DFT results

r²SCAN gives Sn2BiScBa2O9 (Cmmm) a strong-absorption onset (α = 10 μm⁻¹) of 3.306 eV, a 589 nm reflectivity of 17.07 %, a n(589 nm) of 2.408, an extinction coefficient k at 589 nm of 0.000, a n(193 nm) of 1.960 and an extinction coefficient k at 193 nm of 0.680.